Computed values

LDA on r2SCAN+rVV10 geometries gives ferroelectric orthorhombic (Pca2_1) Hf₀.₅Zr₀.₅O₂(111) sandwiched between short-circuited Ir(111) electrodes (6 cation planes thick, ordered alloy, fcc Ir strained to fit the film, abrupt single-domain model, polarization counted from cubic fluorite, with 1/2 H added for each outermost cation at its top interface) (remark: not checked against measurements; such voltages were far off in lab checks, mostly with the wrong sign) a built-in bias V_bi (TE minus BE electron barrier, D = 0) of -0.09 V.
LDA on r2SCAN+rVV10 geometries predicts that a shorted capacitor of wurtzite Al0.67Sc0.33N (0001) between Ti-ended TiN(111) electrodes (8 cation planes thick, ordered alloy with zigzag chains of the rarer cation, rock-salt TiN strained to fit the film, abrupt single-domain model, with Ru in place of the metal of the electrode's first plane at its top interface) (remark: not checked against measurements; the electrode is strained by up to 5.6%; an electrode reconstructed; such voltages were far off in lab checks, mostly with the wrong sign) has a built-in bias V_bi (TE minus BE electron barrier, D = 0) of 0.50 V.
RPBE on r2SCAN+rVV10 geometries gives a shorted capacitor of wurtzite Al0.67Sc0.33N (0001) between Mo(110) electrodes (8 cation planes thick, ordered alloy with zigzag chains of the rarer cation, bcc Mo strained to fit the film, abrupt single-domain model, with 1/3 N removed for each outermost cation at its top interface) (remark: not checked against measurements; such voltages were far off in lab checks, mostly with the wrong sign) a built-in bias V_bi (TE minus BE electron barrier, D = 0) of -0.31 V.
LDA on r2SCAN+rVV10 geometries gives ferroelectric orthorhombic (Pca2_1) Hf₀.₅Zr₀.₅O₂(111) sandwiched between short-circuited Pt(111) electrodes (6 cation planes thick, ordered alloy, fcc Pt strained to fit the film, abrupt single-domain model, polarization counted from cubic fluorite, with 1/2 O added for each outermost cation at its top interface) (remark: not checked against measurements; an electrode reconstructed; such voltages were far off in lab checks, mostly with the wrong sign) a built-in bias V_bi (TE minus BE electron barrier, D = 0) of 0.73 V.